Computed values

Crystal  Case  Theory  Remark  Initial-state O 1s binding energy relative to the average for oxygen in the defect-free film [eV]  Initial-state O 1s core-level shift (CLS) from the same atom's binding energy in the pristine structure [eV]
amorphous In-Ga-Zn oxide (In:Ga:Zn = 5:1:3)  O atom (bonded to 2 In and 2 Zn; 2.71 Å from the defect) at an O vacancy holding two H (charge 0; as two H on metals; the missing O was bonded to 3 In and 1 Ga; nearest metals Ga at 1.9 Å, In at 2.3 Å, In at 2.3 Å, In at 2.4 Å and In at 3.5 Å)  r2SCAN  not checked against measurements; a learned potential made the glass; with the core hole its sign may differ  0.11  0.10